{"formula": "Rb4B9S9", "sg": "#2", "xc": "r2SCAN meta-GGA", "Pugh's ratio B/G": 2.32, "longitudinal elastic wave velocity (v_l) [km/s]": 3.13, "transverse sound velocity [km/s]": 1.64, "mean sound speed [km/s]": 1.83, "Debye temperature [K]": 193, "minimum lattice thermal conductivity κ_min [W/m·K]": 0.45}
{"formula": "Cu2FeIrO4", "sg": "#164", "xc": "r2SCAN+U", "Pugh's ratio B/G": 3.91, "longitudinal elastic wave velocity (v_l) [km/s]": 5.51, "transverse sound velocity [km/s]": 2.41, "mean sound speed [km/s]": 2.72, "Debye temperature [K]": 354, "minimum lattice thermal conductivity κ_min [W/m·K]": 1.1}